Computed values

Task: estimate the MACE-MPA-0 (machine-learned potential) result for ordered Ge0.5Si2.5C in Amm2 (at p = 1.5 GPa) (remark: doubtful: it relaxed to a cell whose proportions differ from the given one's by over 8%).
Answer: mean atomic volume 15 Å³ per atom

Q: What does rVV10 give for Tl3OCl in C2/m?
A: The computed direct band gap is 0.569 eV.

Q: What does DFT-PBEsol give for Al2InAs3 in Imm2 (at p = 1 GPa)?
A: The mean atomic volume is 24 Å³ per atom.

Q: What does TM give for NiCu2Zn in P4/mmm?
A: The N(E) within ~0.2 eV of EF is 0.279 states/eV per atom and the average electron speed at the Fermi level is 6.605 10⁵ m/s.

Experimentally, TiCdO3 (phase not stated) has a formation enthalpy of -2.5535 eV/atom (298 K).
Q: What does WC give for TiCdO3 in Cmc21 (remark: doubtful: it includes the strain energy of another functional's geometry)?
A: The enthalpy of formation is -2.2 eV per atom.

Q: What does hybrid DFT (HSE06) give for WGe in P213?
A: The softest optical mode frequency at q = 0 (negative if unstable) is 52.51 cm⁻¹.

Task: estimate the hybrid DFT (HSE06) result for Al2Ti6N in P-3m1.
Answer: enthalpy of formation -0.7 eV per atom

Task: estimate the DFT (r2SCAN) result for Sn3SiGe4 in Pmm2 (at 6 GPa).
Answer: mean atomic volume 25 Å³ per atom

Q: What does DFT (r2SCAN) give for EuLaPo2 in P4/mmm (shear strain of +1.5% between the [001] and [100] directions)?
A: The N(E) within ~0.2 eV of EF is 0.463 states/eV per atom, the average electron speed at the Fermi level is 5.930 10⁵ m/s, the spin polarization near the Fermi level is 8.80 %, the max. atomic spin moment ms is 6.967 Bohr magnetons, the energy difference ΔE with respect to the unstrained lattice is 0.345 meV/atom and the shear stress τ is 0.198 GPa.

Q: What does hybrid DFT (HSE06) give for WNb2C3 in Cm?
A: The N(E) within ~0.2 eV of EF is 0.449 states/eV per atom.

Task: estimate the DFT-PBEsol result for L12 AlCu3.
Answer: N(E) within ~0.4 eV of EF 0.302 states/eV per atom

Task: estimate the PBEsol+DMFT result for Mg2ZnCu2O5 in Imm2.
Answer: largest screened d-shell local moment in the paramagnetic phase 0.949 Bohr magnetons and instantaneous d-shell moment (maximum over sites) 0.979 Bohr magnetons